amorphous InGaZnO4 (cooled at 270 K/ps), O atom (neighbours Zn at 1.99 Å (which has 5 O), In at 2.15 Å (6 O), In at 2.18 Å (5 O), Zn at 2.50 Å (5 O)), defect-free, quenched sample 2, 1 eV broadening, energy scale calibrated to ZnO's measured peak
functional: r2SCAN with a full core hole
remark: not checked against measurements; a learned potential made the glass
O K-edge σ$_{abs}$ at peak 1 of 4: 1.01 Mb
absolute height of the 2nd of 4 peaks in the oxygen K-edge absorption spectrum: 0.81 Mb
O K-edge absorption cross section at the 3rd of 4 peaks: 0.50 Mb
O K-edge absorption cross section at the 4th of 4 peaks: 0.36 Mb

In-Zn-O in the amorphous phase (In:Zn at. ratio 2:1), O atom (neighbours In at 2.06 Å (which has 5 O), In at 2.09 Å (5 O), In at 2.13 Å (5 O)), pristine structure from quench run 8, 1 eV line broadening, absolute energy scale set by the measured peak of ZnO
functional: LAK with a full core hole on r2SCAN geometries
remark: not checked against measurements; a learned potential made the glass
O K-edge σ$_{abs}$ at peak 1 of 2: 1.03 Mb
absolute height of the 2nd of 2 peaks in the oxygen K-edge absorption spectrum: 0.82 Mb

amorphous In-Ga-Zn oxide (In:Ga:Zn = 2:1:3), O atom (neighbours Zn at 1.90 Å (which has 4 O), Zn at 1.92 Å (4 O), Zn at 1.99 Å (4 O), In at 2.19 Å (5 O)), defect-free, quenched sample 7, 1 eV broadening, energy scale calibrated to ZnO's measured peak
functional: LAK with a full core hole on r2SCAN geometries
remark: not checked against measurements; a learned potential made the glass
O K-edge peak absorption cross section (single peak): 1.13 Mb

amorphous In-Ga-Zn oxide (In:Ga:Zn = 1:4:1), O atom (neighbours Ga at 1.84 Å (which has 4 O), Ga at 1.89 Å (5 O), Ga at 2.22 Å (5 O); 3.43 Å from the defect) at an O vacancy (charge 0; the missing O was bonded to 3 Ga; nearest metals Ga at 1.5 Å, Ga at 1.6 Å, Ga at 2.6 Å, Ga at 3.5 Å and Zn at 3.5 Å), 1 eV broadening, energy scale calibrated to ZnO's measured peak
functional: r2SCAN with half a core hole
remark: not checked against measurements; a learned potential made the glass
O K-edge σ$_{abs}$ at peak 1 of 3: 0.83 Mb
absolute height of the 2nd of 3 peaks in the oxygen K-edge absorption spectrum: 1.00 Mb
O K-edge absorption cross section at the 3rd of 3 peaks: 0.46 Mb

amorphous In-Ga-Zn oxide (In:Ga:Zn = 10:1:1), O atom (neighbours In at 2.16 Å (which has 5 O), In at 2.18 Å (5 O), Zn at 2.22 Å (5 O), In at 2.29 Å (6 O); 2.15 Å from the defect) at an O vacancy (charge +2; the missing O was bonded to 2 In and 1 Zn; nearest metals Zn at 1.7 Å, In at 2.5 Å, In at 2.6 Å, In at 3.4 Å and In at 3.5 Å), 1 eV broadening, energy scale calibrated to ZnO's measured peak
functional: LAK with a full core hole on r2SCAN geometries
remark: not checked against measurements; a learned potential made the glass
O K-edge σ$_{abs}$ at peak 1 of 3: 1.04 Mb
absolute height of the 2nd of 3 peaks in the oxygen K-edge absorption spectrum: 0.59 Mb
O K-edge absorption cross section at the 3rd of 3 peaks: 0.56 Mb

Ga-Zn-O in the amorphous phase (Ga:Zn at. ratio 1:5), O atom (neighbours Zn at 1.82 Å (which has 3 O), Zn at 2.00 Å (4 O), Zn at 2.06 Å (4 O), Zn at 2.16 Å (4 O); 2.46 Å from the defect) at an O vacancy (charge +2; the missing O was bonded to 4 Zn; nearest metals Zn at 2.1 Å, Zn at 2.3 Å, Zn at 2.3 Å, Zn at 2.4 Å and Zn at 2.9 Å), 1 eV broadening, energies calibrated against the measured ZnO peak
functional: r2SCAN with half a core hole
remark: not checked against measurements; a learned potential made the glass
O K-edge σ$_{abs}$ at peak 1 of 4: 0.89 Mb
absolute height of the 2nd of 4 peaks in the oxygen K-edge absorption spectrum: 1.10 Mb
O K-edge absorption cross section at the 3rd of 4 peaks: 0.53 Mb
O K-edge absorption cross section at the 4th of 4 peaks: 0.57 Mb

amorphous In-Zn oxide (In:Zn = 1:3), O atom (neighbours Zn at 1.97 Å (which has 4 O), Zn at 2.01 Å (4 O), In at 2.10 Å (5 O), In at 2.34 Å (6 O)), defect-free, quenched sample 5, 1 eV broadening, energy scale calibrated to ZnO's measured peak
functional: r2SCAN with half a core hole
remark: not checked against measurements; a learned potential made the glass
O K-edge σ$_{abs}$ at peak 1 of 2: 1.11 Mb
absolute height of the 2nd of 2 peaks in the oxygen K-edge absorption spectrum: 0.81 Mb

In-Ga-O in the amorphous phase (In:Ga at. ratio 1:2), O atom (neighbours Ga at 1.91 Å (which has 5 O), Ga at 2.00 Å (5 O), In at 2.10 Å (5 O)), pristine structure from quench run 3, 1 eV line broadening, absolute energy scale set by the measured peak of ZnO
functional: LAK with a full core hole on r2SCAN geometries
remark: not checked against measurements; a learned potential made the glass
O K-edge σ$_{abs}$ at peak 1 of 5: 0.83 Mb
absolute height of the 2nd of 5 peaks in the oxygen K-edge absorption spectrum: 0.83 Mb
O K-edge absorption cross section at the 3rd of 5 peaks: 0.90 Mb
O K-edge absorption cross section at the 4th of 5 peaks: 0.60 Mb
O K-edge absorption cross section at the 5th of 5 peaks: 0.48 Mb

amorphous Ga-Zn oxide (Ga:Zn = 5:1), O atom (neighbours Ga at 1.86 Å (which has 4 O), Ga at 1.90 Å (5 O), Ga at 2.13 Å (5 O), Zn at 2.15 Å (3 O); 3.45 Å from the defect) at an O vacancy (charge 0; the missing O was bonded to 2 Ga and 1 Zn; nearest metals Zn at 1.6 Å, Ga at 1.7 Å, Ga at 1.7 Å, Ga at 3.2 Å and Ga at 3.7 Å), 1 eV broadening, energy scale calibrated to ZnO's measured peak
functional: r2SCAN with a full core hole
remark: not checked against measurements; a learned potential made the glass
O K-edge σ$_{abs}$ at peak 1 of 2: 1.20 Mb
absolute height of the 2nd of 2 peaks in the oxygen K-edge absorption spectrum: 0.86 Mb

amorphous In-Ga-Zn oxide (In:Ga:Zn = 2:3:1), O atom (neighbours Ga at 1.85 Å (which has 4 O), Ga at 1.95 Å (5 O), Ga at 1.96 Å (4 O)), defect-free, quenched sample 3, 1 eV broadening, energy scale calibrated to ZnO's measured peak
functional: r2SCAN with half a core hole
remark: not checked against measurements; a learned potential made the glass
O K-edge σ$_{abs}$ at peak 1 of 4: 1.14 Mb
absolute height of the 2nd of 4 peaks in the oxygen K-edge absorption spectrum: 0.97 Mb
O K-edge absorption cross section at the 3rd of 4 peaks: 0.94 Mb
O K-edge absorption cross section at the 4th of 4 peaks: 0.45 Mb

amorphous In-Zn oxide (In:Zn = 5:1), O atom (neighbours Zn at 2.05 Å (which has 5 O), In at 2.12 Å (6 O), In at 2.20 Å (6 O), In at 2.28 Å (6 O)), defect-free, quenched sample 1, 1 eV broadening, energy scale calibrated to ZnO's measured peak
functional: r2SCAN with half a core hole
remark: not checked against measurements; a learned potential made the glass
O K-edge σ$_{abs}$ at peak 1 of 3: 0.91 Mb
absolute height of the 2nd of 3 peaks in the oxygen K-edge absorption spectrum: 0.97 Mb
O K-edge absorption cross section at the 3rd of 3 peaks: 1.01 Mb

amorphous In-Ga-Zn oxide (In:Ga:Zn = 2:1:1), O atom (neighbours Ga at 1.93 Å (which has 5 O), Zn at 1.98 Å (4 O), In at 2.25 Å (5 O), In at 2.37 Å (5 O); 2.55 Å from the defect) at an O vacancy (charge 0; the missing O was bonded to 1 In, 1 Ga and 1 Zn; nearest metals Ga at 1.4 Å, In at 1.8 Å, Zn at 2.0 Å, In at 3.6 Å and In at 3.8 Å), 1 eV broadening, energy scale calibrated to ZnO's measured peak
functional: r2SCAN with a full core hole
remark: not checked against measurements; a learned potential made the glass
O K-edge σ$_{abs}$ at peak 1 of 4: 0.98 Mb
absolute height of the 2nd of 4 peaks in the oxygen K-edge absorption spectrum: 0.86 Mb
O K-edge absorption cross section at the 3rd of 4 peaks: 0.56 Mb
O K-edge absorption cross section at the 4th of 4 peaks: 0.50 Mb